DFT results

1. Bi2TeO6 [P21/c]: PBEsol volume 13.2 Å³ per atom
2. CaZnNH [P3m1]: r2SCAN volume 12.7 Å³ per atom
3. Ag2Se [R-3]: r2SCAN density 7.31 g/cm³, energy above competing phases 15 meV/atom, cohesive energy 2.87 eV/atom [observed: Ag2Se (P212121): density 8 g/cm³, cohesive energy 2.91 eV per atom (heats of formation)]
4. Tl2PtS2 [Pbam]: r2SCAN+rVV10 shear modulus 11 GPa, Young's modulus 30 GPa
5. HfOF [I41md]: r2SCAN volume 13.3 Å³ per atom
6. MgIn2Se4 (magnesium indium selenide) [Cmcm]: r2SCAN+rVV10 computed band gap 1.36 eV
7. Sr2CeZrO6 [P21/c]: r2SCAN+U density 5.60 g/cm³, energy above competing phases 24 meV/atom
8. Rb2MnBr5 [P4/mmm]: r2SCAN+U+rVV10 (remark: the magnetic order is undecided) net moment 0.50 μB per atom
9. Cs2BeMn2Se4 [P42/mcm]: r2SCAN+rVV10 net moment 0.00 μB per atom
10. LaFeTcO6 [P1]: r2SCAN energy of formation -2.13 eV per atom
11. Ca3Si4 [P-3m1]: r2SCAN volume 25.3 Å³ per atom
12. Co2CrCl7 [Cmcm]: PBE net moment 0.00 μB per atom
13. Cs2PdSe4 [C2/m]: r2SCAN+rVV10 density 4.79 g/cm³, cohesive energy 3.22 eV/atom
14. KCu4Se4 [Cmmm]: PBEsol, quasi-harmonic to first order mean linear thermal expansion at 300 K by PBEsol 25.0 10⁻⁶/K, mean Grüneisen parameter at 300 K by PBEsol 0.83, thermal expansion along a at 300 K by PBEsol 19.9 10⁻⁶/K, thermal expansion along b at 300 K by PBEsol 33.9 10⁻⁶/K, thermal expansion along c at 300 K by PBEsol 21.3 10⁻⁶/K
15. K2CuP [Cmcm]: r2SCAN volume 26.0 Å³ per atom
16. Ba2FeAlO6 [P63mc]: r2SCAN+U largest atomic moment 2.83 μB, magnetisation 0.00 T, lead of parallel spins over the best other order -5 meV per magnetic atom
17. RbBF4 (rubidium tetrafluoroborate) [F-43m]: r2SCAN density 2.60 g/cm³, energy above competing phases 91 meV/atom, cohesive energy 4.91 eV/atom
18. rhombohedral potassium iodate [R3m]: r2SCAN with spin-orbit coupling spin splitting at the valence edge in r2SCAN 73 meV, Rashba coefficient of the valence edge in r2SCAN 0.60 eV Å, share of the valence edge's spins on one axis in r2SCAN 50 %, overall share of the valence edge's spins on one axis in r2SCAN 50 %, spin splitting at the conduction edge in r2SCAN 97 meV
19. LiAg2F6 [Pc]: r2SCAN density 4.73 g/cm³, energy above competing phases 46 meV/atom, cohesive energy 3.05 eV/atom
20. Bi2CoFeO6 [Pmn21]: r2SCAN+U largest atomic moment 3.73 μB, magnetisation 0.00 T, lead of parallel spins over the best other order -147 meV per magnetic atom
21. AlPS4 (aluminum thiophosphate) [P-42c]: r2SCAN+rVV10 computed least direct gap 3.31 eV
22. CaI2 (calcium iodide) [Pnnm]: HSE06 computed band gap 4.54 eV [observed: CaI2 (P-3m1): band gap 6.0 eV]
23. Pt2CuSi [Fm-3m]: r2SCAN net moment 0.00 μB per atom
24. Cs3GaPb4 [Cmc21]: DD-r2SCANH with spin-orbit coupling computed band gap 1.37 eV